When an O vacancy with added 2 H near the interface of amorphous HfO2 on monolayer WSe2 (a-HfO2 side of interface 1, d = 2.0 Å) is calculated with TASK (remark: one site in one model; the passivant doesn't stay bonded at the defect; a nearby site is lower; a lower state of another sort isn't counted; an unsure charge correction; the same calculation in HSE06 missed its lab check), the energy separation from the monolayer WSe2 VBM up to the (+4/+2) transition level is 0.53 eV.